DFT-r2SCAN predicts that a (001) slab of scheelite-type barium tungstate (remark: on (001), next to O and W) has an energy of H2's fragments side by side in r2SCAN of 0.82 eV. DFT-r2SCAN predicts that a (101̄4) slab of K₂N₃Br (No. 166) (remark: on (10−14), next to N) has an energy of H2's fragments side by side in r2SCAN of 0.03 eV. DFT-r2SCAN predicts that a (100) slab of In₃HgIr (No. 221) (remark: on the IrIn2 side of (100), next to Ir) has an energy of H2's fragments side by side in r2SCAN of -0.97 eV. DFT-r2SCAN gives a (001) slab of SnBeCu₂S₄ (No. 121) (remark: on (001), next to Cu and S) an energy of H2's fragments side by side in r2SCAN of 1.52 eV. DFT-r2SCAN gives a (110) slab of Ga₂Pt₂Ba (No. 14) (remark: on (110), next to Pt) an energy of H2's fragments side by side in r2SCAN of -0.60 eV. DFT-r2SCAN gives a (101) slab of Be₁₂Mo (No. 139) (remark: on the first side of (101), next to Be and Mo) an energy of H2's fragments side by side in r2SCAN of -1.17 eV. DFT-r2SCAN predicts that the (221) surface of Fe5Ga3 (Cmmm) (remark: on (221), next to Fe) has an energy of H2's fragments side by side in r2SCAN of -1.58 eV. DFT-r2SCAN predicts that a (311̄) slab of Ti₃Ba₂O₈ (No. 12) (remark: on (31−1), nearest to Ba and O) has an energy of H2's fragments side by side in r2SCAN of 0.78 eV. DFT-r2SCAN gives a (111) slab of NiGdC₂ (No. 38) (remark: on the GdNi side of (111), next to Gd and Ni) an energy of H2's fragments side by side in r2SCAN of -0.87 eV. DFT-r2SCAN gives a (100) slab of WInO₄ (No. 2) (remark: on (100), next to In) an energy of H2's fragments side by side in r2SCAN of 0.99 eV. DFT-r2SCAN gives a (101̄4) slab of SnLa₂As (No. 166) (remark: on (10−14), next to La and Sn) an energy of H2's fragments side by side in r2SCAN of -0.74 eV. DFT-r2SCAN gives a (011̄2) slab of YLaO₂ (No. 166) (remark: on (01−12), next to Y) an energy of H2's fragments side by side in r2SCAN of -1.91 eV.